crystal & symmetry & system & functional & remark & energy relative to the R$\bar{3}$m ordering with 100% unlike pairs [meV/atom] \\
\hline
VFe4AlSi2 & R3m & R3m order with 50% unlike pairs & PBEsol & - & 28.52 \\
rhombohedral MgZr$_{2}$Pt$_{4}$Zn & R$\bar{3}$m & R-3m order with 50% unlike pairs & HSEsol & doubtful: it includes the strain energy of another functional's geometry & 33.86 \\